ordered HfZr0.5Ti0.5CSi [#1], 2:2 superlattice by r²SCAN -> cell volume per atom 14.8 A^3/atom
CoIr2Si2 [#164] by RPA@r²SCAN -> formation enthalpy -0.49 eV atom⁻¹
LiIrNiGa [#216] by SCAN -> theoretical energy band gap 0.00 eV
Al3Ga3N3P2As [#6], 1:1 superlattice by r²SCAN -> formation enthalpy -0.63 eV atom⁻¹
ordered Na0.5Li0.5BC [#164], 1:1 superlattice by GW (G₀W₀@PBE) -> theoretical energy band gap 1.79 eV
VPd2Pt2 [#85], 2:2 superlattice by GGA-PBEsol -> electronic density of states near the Fermi level (within about 0.4 eV) 1.095 states/eV per atom
Nb2SiB [P63/mmc] by MACE-MPA-0 (machine-learned potential) -> cell volume per atom 14.5 A^3/atom
TlRbLi2Se2 [#99] by r²SCAN-L (remark: doubtful: it includes the strain energy of another functional's geometry) -> formation enthalpy -1.12 eV atom⁻¹